Calculated properties

Q: What does r2SCAN+U give for Cs4 Fe2 O5 (#15)?
A: The n-type DOS effective mass is 1.3 mₑ, the effective density of states for electrons at room temperature is 3.6e+19 per cm³, the splitting between the lowest CB and the next like-spin CB is 0.13 eV, the effective mass of holes is 15 mₑ, the hole DOS mass mdh is 12 mₑ and the effective density of states in the valence band at room temperature is 9.9e+20 per cm³.

Task: estimate the DFT (r2SCAN) result for CrVO4-type thallium(III) phosphate.
Answer: n-type DOS effective mass 0.34 mₑ, effective density of states for electrons at room temperature 4.9e+18 per cm³, splitting between the lowest and second-lowest conduction bands 2.99 eV, effective mass of holes 1.8 mₑ, hole DOS mass mdh 1.8 mₑ and effective density of states in the valence band at room temperature 5.9e+19 per cm³

Task: estimate the DFT (r2SCAN) result for Nd6 O12 Pu1 (#148).
Answer: n-type DOS effective mass 16 mₑ, effective density of states for electrons at room temperature 1.7e+21 per cm³, splitting between the lowest CB and the next like-spin CB 0.00 eV, energy distance to the bottom of the conduction band of opposite spin 0.61 eV, effective mass of holes 25 mₑ and hole DOS mass mdh 9.5 mₑ

Q: What does DFT (r2SCAN) give for K2 N4 O12 Pd1 (#14)?
A: The n-type DOS effective mass is 19 mₑ, the effective density of states for electrons at room temperature is 2.1e+21 per cm³, the splitting between the lowest and second-lowest conduction bands is 0.00 eV, the hole DOS mass mdh is 24 mₑ, the effective density of states in the valence band at room temperature is 2.9e+21 per cm³ and the valence-band separation Ev1 − Ev2 is 0.00 eV.

Q: What does r2SCAN+U give for Mn1 O8 Sb2 Ti1 (#65)?
A: The n-type DOS effective mass is 0.59 mₑ, the effective density of states for electrons at room temperature is 1.1e+19 per cm³, the splitting between the lowest CB and the next like-spin CB is 0.75 eV, the effective mass of holes is 9.2 mₑ, the hole DOS mass mdh is 8.6 mₑ and the effective density of states in the valence band at room temperature is 6.3e+20 per cm³.

Task: estimate the r2SCAN+U result for Co1 Mg1 O24 P6 Sn2 V3 (#1).
Answer: n-type DOS effective mass 12 mₑ, effective density of states for electrons at room temperature 1e+21 per cm³, splitting between the lowest CB and the next like-spin CB 0.11 eV, energy distance to the bottom of the conduction band of opposite spin 1.00 eV, effective mass of holes 37 mₑ and hole DOS mass mdh 11 mₑ

Q: What does DFT (r2SCAN) give for Eu1 F7 Hf1 (#4)?
A: The n-type DOS effective mass is 14 mₑ, the effective density of states for electrons at room temperature is 1.3e+21 per cm³, the splitting between the lowest CB and the next like-spin CB is 0.00 eV, the energy distance to the bottom of the conduction band of opposite spin is 3.74 eV, the hole DOS mass mdh is 24 mₑ and the effective density of states in the valence band at room temperature is 3e+21 per cm³.

Task: estimate the r2SCAN+rVV10 result for Na2 Se4 U1 (#65).
Answer: n-type DOS effective mass 10 mₑ, effective density of states for electrons at room temperature 8.2e+20 per cm³, splitting between the lowest and second-lowest conduction bands 0.05 eV, effective mass of holes 1.6 mₑ, hole DOS mass mdh 1.7 mₑ and effective density of states in the valence band at room temperature 5.5e+19 per cm³

Task: estimate the DFT (r2SCAN) result for SrCd2P2 (P-3m1).
Answer: n-type DOS effective mass 0.19 mₑ, effective density of states for electrons at room temperature 2.1e+18 per cm³, splitting between the lowest and second-lowest conduction bands 0.07 eV, effective mass of holes 0.43 mₑ, hole DOS mass mdh 0.81 mₑ and effective density of states in the valence band at room temperature 1.8e+19 per cm³

Q: What does DFT (r2SCAN) give for O3 Pd1 Sr1 (#167)?
A: The n-type DOS effective mass is 5.7 mₑ, the effective density of states for electrons at room temperature is 3.4e+20 per cm³, the splitting between the lowest and second-lowest conduction bands is 0.31 eV, the effective mass of holes is 1.8 mₑ, the hole DOS mass mdh is 5.5 mₑ and the effective density of states in the valence band at room temperature is 3.2e+20 per cm³.

Q: What does r2SCAN+rVV10 give for Na3LaNp2Se6 (C2/m)?
A: The n-type DOS effective mass is 0.72 mₑ, the effective density of states for electrons at room temperature is 1.5e+19 per cm³, the splitting between the lowest CB and the next like-spin CB is 0.35 eV, the energy distance to the bottom of the conduction band of opposite spin is 0.38 eV, the effective mass of holes is 1.2 mₑ and the hole DOS mass mdh is 1.6 mₑ.

Q: What does r2SCAN+rVV10 give for Na3 Sb1 Sm2 Te6 (#12)?
A: The n-type DOS effective mass is 2.2 mₑ, the effective density of states for electrons at room temperature is 8.2e+19 per cm³, the splitting between the lowest and second-lowest conduction bands is 0.05 eV, the effective mass of holes is 1.0 mₑ, the hole DOS mass mdh is 3.5 mₑ and the effective density of states in the valence band at room temperature is 1.6e+20 per cm³.

Q: What does DFT (r2SCAN) give for Bi2 K2 O6 Pb1 (#12)?
A: The n-type DOS effective mass is 0.77 mₑ, the effective density of states for electrons at room temperature is 1.7e+19 per cm³, the splitting between the lowest and second-lowest conduction bands is 0.58 eV, the effective mass of holes is 3.3 mₑ, the hole DOS mass mdh is 6.9 mₑ and the effective density of states in the valence band at room temperature is 4.5e+20 per cm³.

Task: estimate the DFT (r2SCAN) result for Ba5(AsO4)3S (P21/m).
Answer: n-type DOS effective mass 4.0 mₑ, effective density of states for electrons at room temperature 2e+20 per cm³, splitting between the lowest CB and the next like-spin CB 0.00 eV, energy distance to the bottom of the conduction band of opposite spin 3.48 eV, effective mass of holes 1.9 mₑ and hole DOS mass mdh 3.4 mₑ

Task: estimate the DFT (r2SCAN) result for K3PO4·7H2O (#4).
Answer: n-type DOS effective mass 0.52 mₑ, effective density of states for electrons at room temperature 9.5e+18 per cm³, splitting between the lowest and second-lowest conduction bands 1.69 eV, effective mass of holes 32 mₑ, hole DOS mass mdh 16 mₑ and effective density of states in the valence band at room temperature 1.7e+21 per cm³

Task: estimate the DFT (r2SCAN) result for Ba2 F6 Pd1 (#64).
Answer: n-type DOS effective mass 22 mₑ, effective density of states for electrons at room temperature 2.7e+21 per cm³, splitting between the lowest and second-lowest conduction bands 0.00 eV, effective mass of holes 17 mₑ, hole DOS mass mdh 25 mₑ and effective density of states in the valence band at room temperature 3.2e+21 per cm³